Computed values

We ran r²SCAN on Ba2B10O17 (P-1) and found that its E_f is -2.8 eV/atom.
When an Ag_Au center in Ag3AuSeS (I213) (in the growth that favours it most) is calculated with r²SCAN with HSE06 band edges, the formation energy with the Fermi level at midgap is 0.04 eV.
We ran r²SCAN on a Th2FeB10(201) slab (Pbam) (terminated by 2 B over B) and found that its γ_surf is 2.0 J/m^2.
We ran r²SCAN+rVV10 on a Li4Ba3Bi4(011) slab (Immm) (terminated by LiBa over Bi) and found that its γ_surf is 0.7 J/m^2.
We ran r²SCAN+rVV10 on YInBr6 (C2) and found that its E_f is -1.6 eV/atom.
When B vacancy in Tm4O4(BO3)Cl (P21/c) (in the growth that favours it most) is calculated with r²SCAN with HSE06 band edges, the formation energy with the Fermi level at midgap is 1.72 eV.
We ran HSE06 on an ordered ZnSn0.5Si0.5As2(110) slab (I-4) (terminated by As over ZnSi, from the bulk band edges) and found that its CBM depth below vacuum is 4.1 eV.
We ran HSE06 on the F_O-H_i associate in ordered Hf0.5Zr0.5O2 (Pc) (an ordered alloy) and found that its metastable ε(1-/2-) − E_v is 4.90 eV and its metastable E_c − ε(1-/2-) is 0.69 eV.